Calculated properties

ordered Hf0.5Zr0.5O2 in Cmmm, interstitial Mn (Mn_i); DD-RSH-CAM (remark: a lower state may be missing; this method missed its lab check on levels); zero phonon line (electron capture at charge +3) 3.49 eV; relaxation energy (electron capture at charge +3) 1.63 eV; mean phonon energy (electron capture at charge +3) 81 meV; lower bound on the Huang Rhys factor (electron capture at charge +3) 20.1; classical barrier to nonradiative capture (electron capture at charge +3) 0.53 eV; emission peak if radiative (electron capture at charge +3) 1.86 eV
cristobalite-like germanium diselenide in I-42d, Rh substitutional on Ge (RhGe); r2SCAN+rVV10 with HSE06 band edges; zero phonon line (electron capture at charge 0) 1.27 eV; relaxation energy (electron capture at charge 0) 0.28 eV; mean phonon energy (electron capture at charge 0) 18 meV; lower bound on the Huang Rhys factor (electron capture at charge 0) 15.6; classical barrier to nonradiative capture (electron capture at charge 0) 0.86 eV; emission width at 300 K (electron capture at charge 0) 0.29 eV
rhombohedral BaTiO3 in R3m, interstitial Pt; HSE06 (remark: a lower state may be missing; this method missed its lab check on levels); zero phonon line (electron capture at charge +3) 3.19 eV; relaxation energy (electron capture at charge +3) 0.87 eV; mean phonon energy (electron capture at charge +3) 73 meV; lower bound on the Huang Rhys factor (electron capture at charge +3) 11.9; classical barrier to nonradiative capture (electron capture at charge +3) 1.55 eV; emission peak if radiative (electron capture at charge +3) 2.32 eV
Al2SbAs in P-4m2, interstitial F, an ordered alloy; HSE06 (remark: not converged with the cell's size; a lower state may be missing; a charge may not be stable; this method missed its lab check on levels); zero phonon line (electron capture at charge 0) 1.08 eV; relaxation energy (electron capture at charge 0) 0.22 eV; mean phonon energy (electron capture at charge 0) 35 meV; classical barrier to nonradiative capture (electron capture at charge 0) 0.82 eV; emission peak if radiative (electron capture at charge 0) 0.86 eV; emission width at 300 K (electron capture at charge 0) 0.27 eV
alpha-MoO3 in Pnma, interstitial Al; HSE06 (remark: a lower state may be missing; this method missed its lab check on levels); zero phonon line (hole capture at charge +2) 2.20 eV; relaxation energy (hole capture at charge +2) 0.67 eV; mean phonon energy (hole capture at charge +2) 88 meV; lower bound on the Huang Rhys factor (hole capture at charge +2) 7.7; classical barrier to nonradiative capture (hole capture at charge +2) 0.86 eV; emission peak if radiative (hole capture at charge +2) 1.52 eV
rutile germanium dioxide in P42/mnm, Pt substitutional on Ge (PtGe); DD-RSH-CAM; zero phonon line (electron capture at charge +1) 4.13 eV; relaxation energy (electron capture at charge +1) 0.83 eV; mean phonon energy (electron capture at charge +1) 93 meV; lower bound on the Huang Rhys factor (electron capture at charge +1) 8.9; classical barrier to nonradiative capture (electron capture at charge +1) 3.29 eV; emission peak if radiative (electron capture at charge +1) 3.30 eV
orthorhombic ordered Mg0.5Zn0.5O in Pmc21, Ta substitutional on Zn (TaZn), ordered alloy; DD-RSH-CAM (remark: a lower state may be missing); zero phonon line (hole capture at charge +2) 4.47 eV; relaxation energy (hole capture at charge +2) 0.70 eV; mean phonon energy (hole capture at charge +2) 61 meV; lower bound on the Huang Rhys factor (hole capture at charge +2) 11.4; classical barrier to nonradiative capture (hole capture at charge +2) 5.07 eV; emission peak if radiative (hole capture at charge +2) 3.77 eV
MgZn7Se8 in F-43m, Sb on Mg's site, an ordered alloy; HSE06; zero phonon line (electron capture at charge +2) 1.92 eV; relaxation energy (electron capture at charge +2) 0.42 eV; mean phonon energy (electron capture at charge +2) 25 meV; lower bound on the Huang Rhys factor (electron capture at charge +2) 17.2; classical barrier to nonradiative capture (electron capture at charge +2) 1.33 eV; emission peak if radiative (electron capture at charge +2) 1.50 eV
2H-molybdenum ditelluride in P63/mmc, interstitial N (N_i); HSE06 (remark: a lower state may be missing; this method missed its lab check on levels); zero phonon line (electron capture at charge +1) 0.84 eV; relaxation energy (electron capture at charge +1) 0.05 eV; emission peak if radiative (electron capture at charge +1) 0.80 eV; emission width at 300 K (electron capture at charge +1) 0.11 eV
cubic ordered ZnSe0.25S0.75 in P-43m, interstitial C (C_i), ordered alloy; HSE06 (remark: a lower state may be missing; this method missed its lab check on levels); zero phonon line (electron capture at charge +1) 1.85 eV; relaxation energy (electron capture at charge +1) 0.55 eV; mean phonon energy (electron capture at charge +1) 55 meV; lower bound on the Huang Rhys factor (electron capture at charge +1) 9.9; classical barrier to nonradiative capture (electron capture at charge +1) 0.78 eV; emission peak if radiative (electron capture at charge +1) 1.31 eV
cubic ordered Ga0.25Al0.75P in P-43m, C substitutional on Al (CAl), ordered alloy; r2SCAN with HSE06 band edges (remark: a charge may not be stable; this method missed its lab check on levels); zero phonon line (hole capture at charge 0) 1.62 eV; relaxation energy (hole capture at charge 0) 0.74 eV; mean phonon energy (hole capture at charge 0) 23 meV; lower bound on the Huang Rhys factor (hole capture at charge 0) 32.0; classical barrier to nonradiative capture (hole capture at charge 0) 0.26 eV; emission width at 300 K (hole capture at charge 0) 0.48 eV
ferroelectric lithium niobate, Cd substitutional on Nb (CdNb); r2SCAN with HSE06 band edges + a polaron self-interaction correction; zero phonon line (electron capture at charge -2) 3.45 eV; relaxation energy (electron capture at charge -2) 1.19 eV; mean phonon energy (electron capture at charge -2) 61 meV; lower bound on the Huang Rhys factor (electron capture at charge -2) 19.5; classical barrier to nonradiative capture (electron capture at charge -2) 1.08 eV; emission width at 300 K (electron capture at charge -2) 0.70 eV
tetragonal ordered In0.5Al0.5P in P-4m2, Rh substitutional on Al (RhAl); r2SCAN with HSE06 band edges (remark: a lower state may be missing); zero phonon line (hole capture at charge -1) 1.19 eV; relaxation energy (hole capture at charge -1) 0.15 eV; mean phonon energy (hole capture at charge -1) 36 meV; lower bound on the Huang Rhys factor (hole capture at charge -1) 4.3; classical barrier to nonradiative capture (hole capture at charge -1) 1.74 eV; emission width at 300 K (hole capture at charge -1) 0.23 eV
Al8SbAs7 in F-43m, interstitial Mo, an ordered alloy; HSE06 (remark: a lower state may be missing; this method missed its lab check on levels); zero phonon line (hole capture at charge 0) 0.93 eV; relaxation energy (hole capture at charge 0) 0.20 eV; mean phonon energy (hole capture at charge 0) 34 meV; lower bound on the Huang Rhys factor (hole capture at charge 0) 5.9; classical barrier to nonradiative capture (hole capture at charge 0) 0.67 eV; emission peak if radiative (hole capture at charge 0) 0.73 eV
MgZn3Se4 in P-43m, Sb on Zn's site, an ordered alloy; HSE06; zero phonon line (hole capture at charge 0) 1.96 eV; relaxation energy (hole capture at charge 0) 0.79 eV; mean phonon energy (hole capture at charge 0) 15 meV; lower bound on the Huang Rhys factor (hole capture at charge 0) 51.5; classical barrier to nonradiative capture (hole capture at charge 0) 0.44 eV; emission peak if radiative (hole capture at charge 0) 1.17 eV
cubic ordered Ga0.75Al0.25P in P-43m, vanadium substitutional on Ga, ordered alloy; r2SCAN with HSE06 band edges (remark: this method missed its lab check on levels); zero phonon line (hole capture at charge -1) 1.80 eV; relaxation energy (hole capture at charge -1) 0.16 eV; mean phonon energy (hole capture at charge -1) 32 meV; lower bound on the Huang Rhys factor (hole capture at charge -1) 4.9; classical barrier to nonradiative capture (hole capture at charge -1) 4.36 eV; emission width at 300 K (hole capture at charge -1) 0.22 eV
Al7BN8 in Cm, Si on N's site, an ordered alloy, on the 2a site with 1 B + 3 Al neighbours at a mean 1.83 Å; DD-RSH-CAM (remark: this method missed its lab check on levels); zero phonon line (hole capture at charge -1) 3.63 eV; relaxation energy (hole capture at charge -1) 0.67 eV; mean phonon energy (hole capture at charge -1) 86 meV; lower bound on the Huang Rhys factor (hole capture at charge -1) 7.8; classical barrier to nonradiative capture (hole capture at charge -1) 3.30 eV; emission peak if radiative (hole capture at charge -1) 2.97 eV
ceria (CeO2) in Fm-3m, interstitial Fe (Fe_i); r2SCAN with HSE06 band edges (remark: a lower state may be missing); zero phonon line (hole capture at charge +1) 1.92 eV; relaxation energy (hole capture at charge +1) 0.45 eV; mean phonon energy (hole capture at charge +1) 53 meV; lower bound on the Huang Rhys factor (hole capture at charge +1) 8.5; classical barrier to nonradiative capture (hole capture at charge +1) 1.20 eV; emission width at 300 K (hole capture at charge +1) 0.42 eV
cubic ordered Mg0.75Cd0.25Te in P-43m, interstitial Co (Co_i), ordered alloy; r2SCAN+rVV10 with HSE06 band edges (remark: a lower state may be missing); zero phonon line (electron capture at charge +2) 2.09 eV; relaxation energy (electron capture at charge +2) 0.30 eV; mean phonon energy (electron capture at charge +2) 21 meV; lower bound on the Huang Rhys factor (electron capture at charge +2) 14.2; classical barrier to nonradiative capture (electron capture at charge +2) 2.70 eV; emission width at 300 K (electron capture at charge +2) 0.30 eV
zinc-blende ZnS, interstitial Au (Au_i); DD-RSH-CAM (remark: a lower state may be missing; a charge may not be stable; this method missed its lab check on levels); zero phonon line (hole capture at charge 0) 3.46 eV; relaxation energy (hole capture at charge 0) 0.71 eV; mean phonon energy (hole capture at charge 0) 27 meV; classical barrier to nonradiative capture (hole capture at charge 0) 2.65 eV; emission peak if radiative (hole capture at charge 0) 2.75 eV; emission width at 300 K (hole capture at charge 0) 0.47 eV
dysprosium sesquioxide in #206, Ag on the Dy site, Wyckoff 8a site, 6-fold coordinated by O, mean neighbour distance 2.28 Å; HSE06; zero phonon line (electron capture at charge -1) 2.96 eV; relaxation energy (electron capture at charge -1) 1.28 eV; mean phonon energy (electron capture at charge -1) 54 meV; lower bound on the Huang Rhys factor (electron capture at charge -1) 23.4; classical barrier to nonradiative capture (electron capture at charge -1) 0.56 eV; emission peak if radiative (electron capture at charge -1) 1.69 eV
rhombohedral molybdenum disulfide, Cr substitutional on Mo (CrMo); DD-RSH-CAM (remark: this method missed its lab check on levels); zero phonon line (hole capture at charge -1) 0.67 eV; relaxation energy (hole capture at charge -1) 0.12 eV; mean phonon energy (hole capture at charge -1) 26 meV; lower bound on the Huang Rhys factor (hole capture at charge -1) 4.7; classical barrier to nonradiative capture (hole capture at charge -1) 0.61 eV; emission peak if radiative (hole capture at charge -1) 0.55 eV
InAl3As4 in P-43m, Ca on In's site, an ordered alloy; HSE06 (remark: not converged with the cell's size; not checked against measurements); zero phonon line (electron capture at charge 0) 1.89 eV; relaxation energy (electron capture at charge 0) 0.27 eV; mean phonon energy (electron capture at charge 0) 26 meV; lower bound on the Huang Rhys factor (electron capture at charge 0) 10.0; classical barrier to nonradiative capture (electron capture at charge 0) 2.49 eV; emission peak if radiative (electron capture at charge 0) 1.62 eV
tetragonal ordered Ga0.5Al0.5Sb in P-4m2, tetragonal, Bi on the Al site, an ordered alloy; r2SCAN+rVV10 with HSE06 band edges; zero phonon line (hole capture at charge 0) 0.62 eV; relaxation energy (hole capture at charge 0) 0.07 eV; emission width at 300 K (hole capture at charge 0) 0.14 eV
cubic ordered In0.25Al0.75P in P-43m, Cr substitutional on In (CrIn), ordered alloy; DD-RSH-CAM (remark: this method missed its lab check on levels); zero phonon line (electron capture at charge 0) 1.50 eV; relaxation energy (electron capture at charge 0) 0.26 eV; mean phonon energy (electron capture at charge 0) 41 meV; lower bound on the Huang Rhys factor (electron capture at charge 0) 6.5; classical barrier to nonradiative capture (electron capture at charge 0) 1.45 eV; emission peak if radiative (electron capture at charge 0) 1.23 eV
luzonite-type Ga0.75Al0.25As, Ru substitutional on Al (RuAl), ordered alloy; r2SCAN with HSE06 band edges; zero phonon line (electron capture at charge +1) 0.84 eV
Al4Sb3As in P-43m, Sr on Al's site, an ordered alloy; r2SCAN+rVV10 with HSE06 band edges (remark: this method missed its lab check on levels); zero phonon line (electron capture at charge 0) 0.87 eV; relaxation energy (electron capture at charge 0) 0.19 eV; mean phonon energy (electron capture at charge 0) 20 meV; classical barrier to nonradiative capture (electron capture at charge 0) 0.58 eV; emission width at 300 K (electron capture at charge 0) 0.24 eV
B-Nb2O5 in C2/c, K on Nb's site; DD-RSH-CAM; zero phonon line (hole capture at charge -2) 2.60 eV; relaxation energy (hole capture at charge -2) 1.49 eV; mean phonon energy (hole capture at charge -2) 80 meV; lower bound on the Huang Rhys factor (hole capture at charge -2) 18.5; classical barrier to nonradiative capture (hole capture at charge -2) 0.21 eV; emission peak if radiative (hole capture at charge -2) 1.11 eV
ZnTe in F-43m, K on Zn's site; DD-RSH-CAM (remark: a charge may not be stable; this method missed its lab check on levels); zero phonon line (electron capture at charge 0) 2.16 eV; relaxation energy (electron capture at charge 0) 0.65 eV; emission peak if radiative (electron capture at charge 0) 1.52 eV; emission width at 300 K (electron capture at charge 0) 0.44 eV
cubic scandium oxide, interstitial K (K_i); HSE06 (remark: the carriers may be the host's own; a lower state may be missing; this method missed its lab check on levels); zero phonon line (hole capture at charge 0) 4.90 eV; relaxation energy (hole capture at charge 0) 1.21 eV; mean phonon energy (hole capture at charge 0) 59 meV; lower bound on the Huang Rhys factor (hole capture at charge 0) 20.5; classical barrier to nonradiative capture (hole capture at charge 0) 2.81 eV; emission peak if radiative (hole capture at charge 0) 3.69 eV
zircon-type ZrSiO4, Mo substitutional on Zr (MoZr); HSE06; zero phonon line (electron capture at charge +1) 3.54 eV; relaxation energy (electron capture at charge +1) 1.62 eV; mean phonon energy (electron capture at charge +1) 64 meV; lower bound on the Huang Rhys factor (electron capture at charge +1) 25.2; classical barrier to nonradiative capture (electron capture at charge +1) 0.57 eV; emission peak if radiative (electron capture at charge +1) 1.92 eV
α-AlF3 in R-3c, Nb on Al's site; DD-RSH-CAM; zero phonon line (hole capture at charge 0) 8.78 eV; relaxation energy (hole capture at charge 0) 1.56 eV; mean phonon energy (hole capture at charge 0) 88 meV; lower bound on the Huang Rhys factor (hole capture at charge 0) 17.7; classical barrier to nonradiative capture (hole capture at charge 0) 8.37 eV; emission peak if radiative (hole capture at charge 0) 7.22 eV